{"formula": "MoGeSi", "sg": "I4mm", "case": "(001) biaxial strain, ε = -2%", "xc": "PET-MAD-S 1.6 (machine-learned potential)", "strain energy per atom [meV atom⁻¹]": 14.66, "average in-plane stress (σxx + σyy)/2 (tensile > 0) [GPa]": -8.294}
{"formula": "ordered Hf0.5Zr0.25Ti0.25Si", "sg": "Pm", "case": "(100) biaxial strain, ε = -1.5%", "xc": "DFT-PBE", "DOS within ~0.2 eV of EF [states/eV per atom]": 0.267}
{"formula": "MnPSe3", "case": "2D slab", "xc": "LDA (VWN)", "DOS within ~0.2 eV of EF [states/eV per atom]": 0.664, "spin polarisation near the Fermi level [%]": -60.14, "maximum local spin moment [Bohr magnetons]": 1.738}
{"formula": "Ag8O3S", "sg": "P-42m", "xc": "DFT-PBEsol", "volume per atom [Å^3/atom]": 18.9}
{"formula": "ordered Ti0.25Zr0.75O2", "sg": "I4/mmm", "case": "P = 6 GPa", "xc": "DFT-r2SCAN", "unit-cell parameter a [Å]": 4.986, "c-axis length [Å]": 9.965, "D_calc [g/cm3]": 6.026, "average distance from each atom to its closest neighbor [Å]": 2.128, "min. Ti–1NN distance [Å]": 2.113, "largest Ti–ligand distance in the first coordination shell [Å]": 2.113}
{"formula": "ZrPt3Si3Ge", "sg": "Pm", "case": "P = 4 GPa", "xc": "DFT-PBEsol", "largest Ge–ligand distance in the first coordination shell [Å]": 2.780, "volume change [%]": -2.536}
{"formula": "ordered Mg0.25Cd0.25Zn0.5S", "sg": "P3m1", "case": "ordered, space group P3m1, 20% unlike pairs", "xc": "HSE06@PBE", "calculated bandgap [eV]": 2.82}
{"formula": "ordered Hf0.25Ti0.75C", "sg": "C2/m", "xc": "DFT (LDA)", "remark": "doubtful: it includes the strain energy of another functional's geometry", "E_form [eV atom⁻¹]": -0.95}
{"formula": "VTe2", "case": "2D slab", "xc": "DFT-PBE", "maximum local spin moment [Bohr magnetons]": 0.878}
{"formula": "LaBiFe2O6", "sg": "R3", "xc": "PW91", "DOS at the Fermi level [states/eV per atom]": 0.497, "spin polarisation near the Fermi level [%]": -100, "maximum local spin moment [Bohr magnetons]": 3.484}
{"formula": "AuAl4", "sg": "Ccce", "xc": "DFT-PBEsol", "D_calc [g/cm3]": 5.650, "average distance from each atom to its closest neighbor [Å]": 2.587, "unit-cell parameter a [Å]": 5.521, "unit cell dimension b [Å]": 11.58, "c-axis length [Å]": 5.606, "average distance from the Au site to its 8 nearest neighbors [Å]": 2.620}
{"formula": "Nb2Se3", "sg": "P21/m", "case": "-2.4% uniaxial strain along [100]", "xc": "DFT-PBE", "DOS within ~0.2 eV of EF [states/eV per atom]": 0.513, "strain energy per atom [meV atom⁻¹]": 3.408, "uniaxial stress (+ tensile, − compressive) [GPa]": -2.286}
{"formula": "TiSi2C2Sn", "sg": "P3m1", "xc": "DFT-PBE", "remark": "doubtful", "spin polarisation near the Fermi level [%]": 42.99}
{"formula": "ordered W0.5Mo0.5Te2", "case": "2D slab", "xc": "DFT-PBE", "conduction band minimum below the vacuum level [eV]": 3.71}
{"formula": "Al3GaO6", "sg": "R3", "case": "at 12 GPa", "xc": "PET-OMAD-S+D3(BJ) (machine-learned potential)", "volume per atom [Å^3/atom]": 8.3}
{"formula": "Sc3InAl2N6", "sg": "C2", "xc": "DFT-PBEsol", "volume per atom [Å^3/atom]": 10.5}
{"formula": "CoNi4Si10", "sg": "R-3m", "xc": "DFT-r2SCAN", "E_form [eV atom⁻¹]": -0.38}
{"formula": "Ni2BiPO6", "sg": "Cmcm", "xc": "PBE+U", "E_form [eV atom⁻¹]": -1.93}
{"formula": "ordered CsGeBr1.5I1.5", "sg": "Pmmm", "xc": "DFT-PBE", "volume per atom [Å^3/atom]": 39.6}
{"formula": "NbMo3S7Se", "sg": "P3m1", "case": "(0001) biaxial strain, ε = +1%", "xc": "GFN1-xTB (tight binding)", "remark": "doubtful: it relaxed to a cell whose proportions differ from the given one's by over 8%", "volume per atom [Å^3/atom]": 17.9}
{"formula": "ordered CdS0.125Se0.125Te0.75", "sg": "Pmm2", "xc": "HSE06@PBE", "calculated Eg^dir [eV]": 1.143}
{"formula": "Ir2GaSb", "sg": "P-6m2", "case": "+3% shear strain between [11-20] and [1-100]", "xc": "DFT-PBE", "DOS within ~0.2 eV of EF [states/eV per atom]": 0.400, "mean magnitude of the group velocity on the Fermi surface [10⁵ m/s]": 7.265, "strain energy per atom [meV atom⁻¹]": 1.915, "σ_shear [GPa]": 1.092}
{"formula": "SnSiO4", "sg": "Cmmm", "case": "+1.6% biaxial strain in the (100) plane, other dimensions held", "xc": "DFT (LDA)", "calculated Eg^dir [eV]": 2.042}
{"formula": "TiCrSb", "sg": "P-62m", "xc": "rev-vdW-DF2", "magnetization M [μB per atom]": 0.63}
{"formula": "TiGeSiO6", "sg": "P2", "case": "(001) biaxial strain, ε = -1%", "xc": "mBJ", "remark": "doubtful", "reciprocal of the direction-averaged inverse hole effective mass [mₑ]": 3.617}
{"formula": "InSb3Te6", "sg": "Cm", "case": "+1.8% [001]/[010] shear strain", "xc": "PBE+D3(BJ)", "DOS within ~0.2 eV of EF [states/eV per atom]": 0.102, "strain energy per atom [meV atom⁻¹]": 0.652, "σ_shear [GPa]": 0.371}
{"formula": "LaYAl2O6", "sg": "I-42m", "xc": "DFT-PBEsol", "calculated bandgap [eV]": 3.61}
{"formula": "InGaZnO4", "sg": "R3m", "case": "(0001) biaxial strain, ε = -2%", "xc": "DFT-PBE", "volume per atom [Å^3/atom]": 11.9}
{"formula": "MnFe2CoNi8", "sg": "Pmm2", "case": "+2.4% strain along the [010] axis, no transverse cell relaxation", "xc": "MEAM (force field)", "strain energy per atom [meV atom⁻¹]": 5.253, "uniaxial stress (+ tensile, − compressive) [GPa]": 6.095}
{"formula": "Sc2LaAlO6", "sg": "R3", "case": "P = 3 GPa", "xc": "MACE-MPA-0 (machine-learned potential)", "volume per atom [Å^3/atom]": 12.0}
{"formula": "PbOS", "sg": "P4/nmm", "xc": "DFT (LDA)", "DOS within ~0.2 eV of EF [states/eV per atom]": 0.745}
{"formula": "TiMoGe2", "sg": "P-6m2", "case": "(0001) biaxial strain, ε = +2.4%", "xc": "DFT-r2SCAN", "DOS within ~0.2 eV of EF [states/eV per atom]": 0.620, "mean magnitude of the group velocity on the Fermi surface [10⁵ m/s]": 3.809, "strain energy per atom [meV atom⁻¹]": 5.607, "average in-plane stress (σxx + σyy)/2 (tensile > 0) [GPa]": 2.611}